First-principles data

Cs6O2BrI [P4/mmm] was studied in SevenNet-0 (machine-learned potential), where its bulk modulus equals 16 GPa.